Calculated properties

HgPb [P6₃/mmc, no. 194] by DFT (r2SCAN) => total magnetic moment per atom 0.0 Bohr magnetons per atom
K2In2BiAs [P4/nmm] by r2SCAN+rVV10 => total magnetic moment per atom 0.0 Bohr magnetons per atom
Rh₂S [Fm3̄m, no. 225] by DFT (r2SCAN) => total magnetic moment per atom 0.0 Bohr magnetons per atom
HgZnSiSe₄ [I4̄, no. 82] by r2SCAN+rVV10 => total magnetic moment per atom 0.0 Bohr magnetons per atom
Sr₂CuSi [R3m, no. 160] by r2SCAN+rVV10 => total magnetic moment per atom 0.0 Bohr magnetons per atom
Pr8YGa [P4/mmm] by DFT (PBEsol) (remark: 4f moments left out) => total magnetic moment per atom 0.0 Bohr magnetons per atom
Ga₄GeS₄ [I4̄, no. 82] by r2SCAN+rVV10 => total magnetic moment per atom 0.0 Bohr magnetons per atom
Ni3Rh8 [C2/m] by DFT (r2SCAN) => total magnetic moment per atom 0.0 Bohr magnetons per atom